crystal	symmetry	system	theory	remark	result
pristine (010) facet of Pnma NiSi (smallest lattice constant b)	-	Ti atom (in I2Ti; bonded to 2 I, and to 3 Si and 3 Ni of the surface) of reacted TiI4 (split into I2Ti (on Ni and Si), I (on Si) and I (on Ni)), areal coverage of 0.89 per square nanometer	r²SCAN+rVV10	the thin slab distorts; the surface is metastable, as it has a lower form; other products may be lower	smallest bond length d(Ti–I) 2.68 Å; longest Ti–I bond length 2.78 Å; min. Ti-Si bond length (to surface) 2.41 Å; max. Ti-Si bond length (adsorbate-substrate) 2.82 Å; min. Ti-Ni bond length (to surface) 2.77 Å; max. Ti-Ni bond length (adsorbate-substrate) 2.98 Å
hexagonal gallium mononitride	-	Fe_Ga-Beᵢ associate, charge +1, spin 2, about Cs symmetry, nucleus: Ga with 4 N at 1.94 to 1.95 Å, 2.9 Å from the atom with the most spin	PBEsol on HSE06 geometries	-	e²qQ/h for ⁶⁹Ga -5.36 MHz; local spin population from Voronoi analysis 0.014 electrons
clean Si₀.₅Ge₀.₅(100)-p(2×2) with buckled dimers	-	C atom (bonded to 3 H and Si; one of 6 alike) of intact adsorbed SiMe3(NHSiMe3), areal coverage of 0.82 per square nanometer	PBEsol ΔSCF on r²SCAN+rVV10 geometries	its lab check passed, but had no case like this; one random arrangement of the alloy	C 1s core ionization energy (relative to the vacuum level of the surface with no adsorbate, calibrated using one experimental peak) 289.69 eV
SiGe (space group F-43m) doped with 7.3×10²⁰ cm⁻³ S occupying 3.12% of the Ge sublattice	-	neutral dopants periodically arranged in the ordered alloy, cell fixed to the undoped r2SCAN one, site point group -43m, spin-orbit interaction omitted	HSE06 on r²SCAN geometries	not checked against measurements	computed host E_g without dopants 1.091 eV
β-trisilicon tetranitride	P6₃/m, No. 176	B_Si-Mg_Si associate, charge -2, spin 1/2, about Cs symmetry, nucleus: N with 1 B at 1.60 Å and 2 Si at 1.72 to 1.73 Å, 2.52 Å from the atom with the most spin, mean of 2 alike	HSE06 hybrid DFT	-	p-orbital spin population in the atom's PAW sphere 0.026 electrons
gas-phase reaction CoCp(CO)2 + SiF(OSiH3)3 → CoF(CO)2 + Si(OSiH3)3(cyclo[CHCHCHCHCH])	-	second reactant: a molecular model of a fluoride; surface modeled: silica	ωB97X-D3(BJ)	another of the model's groups binds in the highest saddle, which may lie too low	S(TS) − ΣS(isolated starting reactants) at 298 K and 1 bar for step 1 of 2 on the singlet path -237.9 J/(mol K); zero-point part of the activation enthalpy with respect to the separated reactants in step 1 of the 2-step singlet mechanism 1.5 kJ/mol
a single Bi adatom at a close-packed step of Cu(100)	-	-	transition-state theory on r²SCAN+rVV10	this method missed its lab check on barriers	hopping rate per path along the step edge, at its foot, at 25 °C 1.2e+08 s⁻¹; hopping rate per path along the step edge, at its foot, at 100 °C 7.7e+08 s⁻¹; hopping rate per path along the step edge, at its foot, at 250 °C 6.7e+09 s⁻¹; hopping rate per path along the step edge, at its foot, at 400 °C 2.2e+10 s⁻¹
the reaction C6H6* → cyclo[CCHCHCHCHCH]* + H* on Pt(111)	-	-	harmonic transition-state theory on rev-vdW-DF2	this method missed its lab check on barriers	log10(k_f/s⁻¹) at 200 °C -1.3; log10(k_f/s⁻¹) at 300 °C 1.4; log10(k_f/s⁻¹) at 400 °C 3.2; log10 of the reverse reaction rate per site in s⁻¹ at unit coverages and 300 °C 7.4; log10 of the reaction probability per incident gas molecule at 300 °C 0.0
amorphous In-Zn-O with In:Zn = 2:1	-	O atom (neighbours Zn at 2.16 Å (which has 4 O), In at 2.26 Å (6 O), In at 2.32 Å (6 O), In at 2.32 Å (6 O)), defect-free quenched configuration #6, spectral broadening 1 eV, measured ZnO peak used as the energy calibration standard	r²SCAN with half a core hole	not checked against measurements; a learned potential made the glass	O K-edge absorption cross section at the 1st of 3 peaks 1.11 Mb; X-ray absorption cross-section σ at the 2nd of 3 O K-edge peaks 0.94 Mb; oxygen K-edge X-ray absorption cross section at peak 3 of 3 0.40 Mb
Mo(PhMe)2 adsorbed on Mo(110) precovered with 9.1 CO per nm²	-	surface cell area 1.75 nm²	optB88-vdW//rev-vdW-DF2	the same calculation in rev-vdW-DF2 missed its lab check on clean surfaces	adsorption energy, with more negative values meaning stronger binding -1.94 eV; adsorption energy difference from the bare surface (positive if weaker) 0.00 eV
(NH₂ + H)/Si(100)-(2×1) (one pair per dimer, all NH₂ on one side of the row)	-	C atom (bonded to 3 H and Al; one of 2 alike) of intact adsorbed AlMe2(OiPr), areal coverage of 0.85 per square nanometer	r²SCAN+rVV10	-	smallest bond length d(C–H) 1.09 Å; longest C–H bond length 1.10 Å; internuclear distance of the carbon-aluminum bond 1.97 Å; height z (z = 0 at the top heavy atom of the adsorbate-free surface) 2.6 Å
4H-SiC	P63mc	Mg on Si's site next to interstitial F, in its lowest form at each charge	DD-r²SCAN	not checked against measurements	(0/−) CTL above the VBM 1.34 eV; pressure coefficient of the (0/-1) transition level relative to the valence band maximum 5 meV/GPa; pressure coefficient of E_C − ε(0/-1) -2 meV/GPa